DFT results

Crystal & Case & Functional & Remark & ¹⁷⁷Hf Fermi contact hyperfine interaction [MHz] & Axial part (A∥ − A_iso)/2 of the ¹⁷⁷Hf hyperfine tensor [MHz] \\
\hline
baddeleyite-type HfO2 & hafnium-site indium neighboring the oxygen vacancy (InHf–VO), charge 0, spin 1/2, on the O site with 3 Hf at a mean 2.08 Å, about C1 symmetry, nucleus: Hf with 6 O at 1.99 to 2.22 Å, 3.26 Å from the atom with the most spin & HSE06 & this charge is never the stable one; the isotropic part lacks core polarization & 56.4 & 5.36 \\